First-principles data

Task: estimate the RPBE on rescaled r²SCAN geometries result for a substrate-free layer, 0.68 nm thick, parallel to the (11-20) plane of hexagonal Ru (P6_3/mmc) (thickness: 5 atomic layers, adsorbate: Cl (ordered, top side only), coverage: 5 atoms/nm²) (remark: not checked against measurements).
Answer: chlorine adsorption energy ΔE_ads per adatom (referenced to ½ Cl2, negative if favorable, without zero-point correction) -2.16 eV

Task: estimate the ωB97M-V/SMD//B3LYP-D4 result for the second transition state in the aqueous cleavage of the Sn-O bond of Sn(CH3)(OH)2-OSn(OH)2CH3 (a cluster model of a tin-oxo resist) by HF2⁻ with NH4⁺ (3 further explicit waters, etchant at 1 mol/L, its parts already together, a path on which the metal first binds the new group; at this point: Sn-F forms).
Answer: Wiberg bond index of the forming Sn–F bond 0.07